{"compound": "titanium (Ti)", "space_group": "Fm3̄m", "system": "(110) facet, 5.7 Å film", "method": "PET-OMat-S (machine-learned potential)", "γ_surf [J/m^2]": 1.77, "observed": "Ti (phase not stated): mean surface energy = 1.7 J/m² (high temperature, printed temperature unit doubtful)"}
{"compound": "YSc", "space_group": "P-6m2", "system": "(11-20) surface, 5.2 Å film", "method": "DFT-LDA", "remark": "doubtful: it includes the strain energy of another functional's geometry", "γ_surf [J/m^2]": 1.28}
{"compound": "PdYGe", "space_group": "F4̄3m", "system": "(110) facet, 9.1 Å film", "method": "r2SCAN meta-GGA", "remark": "doubtful: it includes the strain energy of another functional's geometry", "γ_surf [J/m^2]": 1.10}
{"compound": "B₆N₃As₂P", "space_group": "P31m", "system": "(101̄0) facet, 8.9 Å film", "method": "DFT (PBEsol)", "remark": "doubtful: it includes the strain energy of another functional's geometry", "γ_surf [J/m^2]": -0.77}
{"compound": "iron (Fe)", "space_group": "Fm3̄m", "system": "(111) facet, 15.7 Å film", "method": "DFT-LDA", "remark": "doubtful", "γ_surf [J/m^2]": 3.44, "observed": "Fe (δ, Im-3m): mean surface energy = 1.91 J/m² (at melting point, in argon, zero creep)"}
{"compound": "rocksalt magnesium oxide", "system": "(001) facet, 8.4 Å film", "method": "DFT (PBEsol)", "γ_surf [J/m^2]": 1.02, "observed": "surface energy = 1.2 J/m² ((001) face, extrapolated to 0 K)"}
{"compound": "NiO", "space_group": "Fm-3m", "system": "(110) surface, 5.7 Å film", "method": "DFT-LDA", "remark": "doubtful", "γ_surf [J/m^2]": 1.29}
{"compound": "Ta2O5", "space_group": "Pmmn", "system": "(010) surface, 19.5 Å film", "method": "r2SCAN meta-GGA", "γ_surf [J/m^2]": 0.80}
{"compound": "α-cristobalite SiO2", "space_group": "P41212", "system": "(001) surface, 7.1 Å film", "method": "DFT (PBE)", "γ_surf [J/m^2]": 1.88, "observed": "SiO2 (phase not stated): mean surface energy = 0.307 J/m² (silica)"}
{"compound": "Mo₃TiCN", "space_group": "Imm2", "system": "(010) facet, 4.2 Å film", "method": "MACE-MPA-0 (machine-learned potential)", "γ_surf [J/m^2]": 2.01}
{"compound": "L12 Pd₃La", "space_group": "Pm3̄m", "system": "(111) facet, 9.8 Å film", "method": "SevenNet-0 (machine-learned potential)", "γ_surf [J/m^2]": 0.92}
{"compound": "CsCl-type cesium iodide", "system": "(110) facet, 9.9 Å film", "method": "PET-OMAD-S (machine-learned potential)", "γ_surf [J/m^2]": 0.11}
{"compound": "β-copper(I) chloride", "system": "(101̄0) facet, 9.9 Å film", "method": "DFT (PBEsol)", "remark": "doubtful: it includes the strain energy of another functional's geometry", "γ_surf [J/m^2]": -0.03}
{"compound": "Ga₃As₂Sb", "space_group": "I4̄m2", "system": "(100) facet, 4.1 Å film", "method": "DFT (PBE)", "remark": "doubtful: it includes the strain energy of another functional's geometry", "γ_surf [J/m^2]": 0.39}
{"compound": "WNb", "space_group": "P2₁/m", "system": "(001) facet, 21.2 Å film", "method": "DFT (PBE)", "γ_surf [J/m^2]": 2.75}
{"compound": "NbTi₂N₃", "space_group": "I4/mmm", "system": "(001) facet, 19.2 Å film", "method": "DFT (PBE)", "remark": "doubtful: it includes the strain energy of another functional's geometry", "γ_surf [J/m^2]": 1.21}